DFT results

fergusonite LaNbO4 (010), 5.7 Å film
functional: GGA-PBEsol
mean distance to the nearest neighbour: 1.927 Å
distance between the film's outermost nuclei: 4.724 Å
shortest distance between two atoms: 1.825 Å

Re2Cr (space group P-3m1), (0001) surface, 6.6 Å film
functional: GGA-PBE
remark: doubtful
mean distance to the nearest neighbour: 2.578 Å
distance between the film's outermost nuclei: 4.082 Å
shortest distance between two atoms: 2.578 Å

body-centered cubic V (110), 4.2 Å film
functional: GGA-PBEsol
mean distance to the nearest neighbour: 2.375 Å
distance between the film's outermost nuclei: 1.859 Å
shortest distance between two atoms: 2.375 Å

Ge2SbBiSe5 (space group P3m1), 2D form, 1 layer
functional: rev-vdW-DF2
mean distance to the nearest neighbour: 2.824 Å
height between the outermost atoms: 13.54 Å
lattice constant a: 4.042 Å

Sb4S3Se3 (space group Pmc2_1), 2D form, 2 layers
functional: PBE+D3(BJ)
mean distance to the nearest neighbour: 2.610 Å
height between the outermost atoms: 10.78 Å
mean spacing of the layers: 5.710 Å

TiNbGe4 (010) (space group Amm2), 3.7 Å film
functional: GGA-PBE
mean distance to the nearest neighbour: 2.620 Å
distance between the film's outermost nuclei: 3.579 Å
shortest distance between two atoms: 2.548 Å

Pd2TeSe3 (space group P21), (100) surface, 12.1 Å film
functional: GGA-PBE
mean distance to the nearest neighbour: 2.447 Å
distance between the film's outermost nuclei: 11.20 Å
shortest distance between two atoms: 2.397 Å

ω-Ti (0001), 14.9 Å film
functional: GGA-PBEsol
mean distance to the nearest neighbour: 2.637 Å
distance between the film's outermost nuclei: 13.69 Å
shortest distance between two atoms: 2.607 Å

Ti2SnS3Se3, sheet
functional: GGA-PBEsol
mean distance to the nearest neighbour: 2.487 Å
height between the outermost atoms: 2.961 Å
lattice constant a: 6.150 Å
mean distance from Ti to its 6 nearest neighbours: 2.498 Å
mean distance from Sn to its 6 nearest neighbours: 2.633 Å

RuAl2Co (110) (space group Fm-3m), 4.1 Å film
functional: GGA-PBEsol
mean distance to the nearest neighbour: 2.500 Å
distance between the film's outermost nuclei: 2.228 Å
shortest distance between two atoms: 2.490 Å

CaMg2Bi2 (11-20) (space group P-3m1), 4.8 Å film
functional: GGA-PBE
mean distance to the nearest neighbour: 2.968 Å
distance between the film's outermost nuclei: 2.917 Å
shortest distance between two atoms: 2.907 Å

Sr3Ca2O5 (010) (space group C2/m), 3.5 Å film
functional: DFT-LDA
mean distance to the nearest neighbour: 2.191 Å
distance between the film's outermost nuclei: 1.901 Å
shortest distance between two atoms: 2.131 Å